1. SrScIr4 [F-43m], neutral Ir-on-Sc antisite, 24-atom cell: PBEsol mean outward shift of the defect site's first shell of neighbours -0.051 Å, largest shift of a host atom 0.127 Å
2. In5PAs4 [R3m], (11-20) surface, 6.5 Å film: PBE surface energy 0.50 J/m2